First-principles data

Q: What does r2SCAN+SOC give for a (100)-oriented surface of RuHf₂Si₂ (space group P4/mbm) (12.5 Å thick layer)?
A: The mean density of states in a window of roughly ±0.2 eV centred on E_F is 0.535 states/eV per atom.

Q: What does r²SCAN give for a (100)-oriented surface of In₂Te (space group Cmcm) (4.3 Å thick layer) (remark: doubtful)?
A: The mean density of states in a window of roughly ±0.2 eV centred on E_F is 0.305 states/eV per atom.

Task: estimate the GGA-PBEsol result for a (001)-oriented surface of Sn₆Ru₄Y (space group I-42m) (4.9 Å thick layer) (remark: doubtful).
Answer: mean density of states in a window of roughly ±0.2 eV centred on E_F 1.351 states/eV per atom

Task: estimate the r²SCAN result for InGeTe₂ (space group R-3m).
Answer: mean density of states in a window of roughly ±0.2 eV centred on E_F 0.387 states/eV per atom and mean magnitude of the group velocity on the Fermi surface 7.678 10⁵ m/s

Q: What does HSE give for a (010)-oriented surface of CuY₂Te (space group Cmcm) (11.2 Å thick layer)?
A: The mean density of states in a window of roughly ±0.2 eV centred on E_F is 0.459 states/eV per atom.

Q: What does GGA-PBEsol give for the (101) surface of AuPb3 (space group I-42m) (8.0 Å film) (remark: doubtful)?
A: The mean density of states in a window of roughly ±0.2 eV centred on E_F is 0.454 states/eV per atom.

Task: estimate the optB88-vdW result for LaPdGa (space group P-62m).
Answer: mean density of states in a window of roughly ±0.2 eV centred on E_F 0.662 states/eV per atom

Q: What does HSE give for NbTiGe (space group P-62m)?
A: The mean density of states in a window of roughly ±0.2 eV centred on E_F is 0.413 states/eV per atom.